Q: What does r²SCAN give for MnRhP (space group P4/nmm)?
A: The density is 7.47 g/cm³, the cohesive energy is 4.65 eV/atom and the states at Fermi level is 0.269 per eV per atom.

Task: estimate the r²SCAN+rVV10 result for W₂Be₁₀C₇ (space group R3̄m, No. 166).
Answer: density 6.41 g/cm³, cohesive energy 6.01 eV/atom and states at Fermi level 0.042 per eV per atom